{"formula": "clean molybdenum (110) surface", "case": "reaction nPrCOOH → C4H7O2* + H* (by C-H scission; nPrCOOH = butanoic acid), surface cell area 1.12 nm²", "xc": "rev-vdW-DF2//r2SCAN+rVV10", "remark": "r2SCAN+rVV10 missed its lab check on barriers", "activation barrier (from the adsorbed state) [eV]": 0.52, "transition-state energy (relative to the separated reactants) [eV]": -1.27}
{"formula": "hafnon (HfSiO4)", "case": "complex formed by F on the O site and an O vacancy, in the lowest-energy configuration along its migration path", "xc": "DD-r2SCAN", "remark": "a rival form or path lies close; not checked against measurements", "lowest principal value of the elastic dipole (positive if it expands the crystal) (charge +1, Fermi level at the valence band top) [eV]": -9.3, "middle principal value of the elastic dipole (positive if it expands the crystal) (charge +1, Fermi level at the valence band top) [eV]": -3.8, "highest principal value of the elastic dipole (positive if it expands the crystal) (charge +1, Fermi level at the valence band top) [eV]": -0.4}